LDA predicts that ZrMo3S6Te2 (P3m1) has a density of states within about 0.4 eV of the Fermi level of 0.204 states/eV per atom.
r2SCAN+D3(BJ) predicts that VZrMo2Se8 (Pmm2) has a density of states within about 0.4 eV of the Fermi level of 0.430 states/eV per atom, a spin polarisation near the Fermi level of -10.85 % and a largest spin moment on one atom of 0.980 μB.
BEEF-vdW gives CoRhScSi2 (C2) a density of states within about 0.4 eV of the Fermi level of 0.534 states/eV per atom.
HLE17 gives Pb5Se7 (C2/m) a density of states within about 0.4 eV of the Fermi level of 0.514 states/eV per atom.